DFT results

DFT (PBEsol) predicts that the (010) face of BiSn2AgNi3 (#8) (d_slab = 10.4 Å) has a density of states within about 0.2 eV of the Fermi level of 0.660 states/eV per atom.
HSE06+D3 predicts that VTeI (#11) has a largest spin moment on one atom of 2.233 μB.
hybrid DFT (HSE06) gives substitutional silicon on the germanium site in Mg6Ba2Ge3 (#157) (substitution level 1/9) a density of states within about 0.4 eV of the Fermi level of 0.319 states/eV per atom.
DFT (PBEsol) predicts that Co3Pt3Ni2 (Immm) has a net magnetic moment of 1.0 μB per atom.
hybrid DFT (HSE06) predicts that a neutral tellurium-site vacancy in GaAg3Te4 (#121) (32-atom supercell, elemental reference states) (remark: doubtful: it includes the strain energy of another functional's geometry) has a formation energy of 0.5 eV.
hybrid DFT (HSE06) gives a neutral cadmium-site vacancy in Zn4CdMgS6 (#160) (periodic cell with 48 atoms) a calculated widest gap near the Fermi level of 2.887 eV and a calculated gap between filled and empty levels of 0.000 eV.
DFT (PBEsol) gives the (100) face of Co2PdGe2 (#127) (d_slab = 10.2 Å) a density of states within about 0.2 eV of the Fermi level of 0.726 states/eV per atom, a spin polarisation near the Fermi level of -12.22 % and a largest spin moment on one atom of 1.008 μB.
hybrid DFT (HSE06) gives the (100) face of Sn2BaGe2 (#139) (d_slab = 7.4 Å) (remark: doubtful: it includes the strain energy of another functional's geometry) a surface energy of 0.4 J/m².
rev-vdW-DF2 predicts that Cr2NbSeS5 (#8) has a density of states within about 0.4 eV of the Fermi level of 0.540 states/eV per atom, a spin polarisation near the Fermi level of 31.28 %, a largest spin moment on one atom of 2.341 μB and an energy of mixing from NbCr2Se6 and NbCr2S6 in the C2/m structure of -6.811 meV/atom.
DFT (PBEsol) predicts that ordered TiCrAl3.5Ga2.5 (#121) has a volume of 15 Å³ per atom.
DFT (PBEsol) predicts that substitutional scandium on the indium site (site 2 of 3) in ordered In0.5Ga0.5N (#6) (substitution level 1/6) has a substitution energy of -3.3 eV.
v2-sregTM predicts that ordered Hf1.5Zr1.5AlC (#8) has a calculated band gap of 0.0 eV.
hybrid DFT (HSE06) predicts that TlCsO2 (#166) has a lattice constant a of 3.534 Å, a lattice constant c of 20.12 Å, a density of 8.450 g/cm³, a mean distance to the nearest neighbour of 2.505 Å and a shortest distance between two atoms of 2.335 Å. Measurements on TlCsO2 (R-3m) find a = 3.39, c = 20.8 Å (α-NaFeO2 type).
r2SCAN+rVV10 predicts that substitutional iridium on the calcium site (10-fold site) in Ca3SiO (#74) (substitution level 1/18) has a calculated gap between filled and empty levels of 0.000 eV.
TPSS gives Pb3O4 (P42/mbc) a calculated widest gap near the Fermi level of 1.270 eV and a calculated gap between filled and empty levels of 1.270 eV. In the lab, Pb3O4 (P42/mbc) shows a band gap of 2.1 eV (diffuse reflectance spectroscopy).
hybrid DFT (HSE06) gives substitutional bismuth on the tin site in SnSc6MgN8 (#111) (substitution level 1/4) a calculated widest gap near the Fermi level of 1.084 eV, a calculated gap between filled and empty levels of 0.895 eV, a net spin moment of the cell of 1 μB and a largest spin moment on one atom of 0.177 μB.